Computed values

According to r2SCAN, Ni4LaAs3 in P4/mmm has a volume-specific absorption cross-section σ_abs/V of a small sphere in H₂O (400–700 nm) of 23 μm²/μm³ and a volume-specific absorption cross-section σ_abs/V of a small sphere in H₂O (700–1350 nm) of 6.9 μm²/μm³.

According to r2SCAN, NiRuZnGa in Pmmm has a volume-specific absorption cross-section σ_abs/V of a small sphere in H₂O (400–700 nm) of 17 μm²/μm³ and a volume-specific absorption cross-section σ_abs/V of a small sphere in H₂O (700–1350 nm) of 6.0 μm²/μm³.